Calculated properties

crystal; symmetry; case; method; remark; formation energy [eV]
CsLiCu2Br4; I222; neutral Cs self-interstitial (Cs(i)), 32-atom cell, from the pure elements; r2SCAN; -; 0.04
Rb2MgFeH6; P-3m1; neutral missing H atom (v(H)), 60-atom cell, from the pure elements; HSE06; -; 1.44
W2TiMoTe8; Pmm2; neutral Te self-interstitial (Te(i)), 24-atom cell, from the pure elements; r2SCAN+rVV10; doubtful: a reported test of magnetic order or of stability may not show what is said of it; 2.67
CrGa3; P42/mnm; neutral Ga vacancy (2-fold site), 32-atom cell, Ga-rich; r2SCAN+rVV10; doubtful; 2.04
TiNb3Co7Cu; Cm; neutral missing Co atom (v(Co)) (next to 6 Co), 36-atom cell, from the pure elements; HSE06; doubtful: it includes the strain energy of another functional's geometry; -11.56
In4GaAlN6; R3; neutral interstitial Cu (Cu(i)), 24-atom cell, from the pure elements; N12; doubtful: it includes the strain energy of another functional's geometry; 3.24
Pt4NiAu; P4/mmm; neutral missing Pt atom (v(Pt)) (next to 4 Au and 8 Pt), 24-atom cell, from the pure elements; SevenNet-0 (machine-learned potential); -; 0.32
Zn3STe2; C222; neutral Zn interstitial, 24-atom cell, from the pure elements; N12; doubtful: it includes the strain energy of another functional's geometry; 1.46
SrMgRh2Ge2; P4mm; neutral antisite Rh on the Mg sublattice (Rh(Mg)), 24-atom cell, from the pure elements; r2SCAN; -; 0.71
Zr3Ti2Ir3; P6_3/mcm; neutral missing Ir atom (v(Ir)), 32-atom cell, from the pure elements; r2SCAN+SOC; doubtful: it includes the strain energy of another functional's geometry; 3.78
YRuIrSi2; I-4m2; neutral missing Y atom (v(Y)), 25-atom cell, from the pure elements; r2SCAN+D3(BJ); -; 5.33
MoNi8; I4/mmm; neutral interstitial H (H(i)), 27-atom cell, Mo-rich; GAM; doubtful: it includes the strain energy of another functional's geometry; 0.06
In2Ga6N7Sb; Pm; neutral antisite Ga on the In sublattice (Ga(In)) (2-fold site), 32-atom cell, from the pure elements; HSE06; doubtful: it includes the strain energy of another functional's geometry; -0.29
Cs3PdH5; P4/mbm; neutral H vacancy (1-fold site), 36-atom cell, from the pure elements; PBEsol; -; 1.25
BeZnSe2; Pmc2_1; neutral missing Se atom (v(Se)) (site 2 of 2), 32-atom cell, from the pure elements; r2SCAN+rVV10; doubtful: it includes the strain energy of another functional's geometry; 3.81
Ga4N3As; Pm; neutral Ga-on-As antisite, 32-atom cell, from the pure elements; rev-vdW-DF2; doubtful: it includes the strain energy of another functional's geometry; 0.36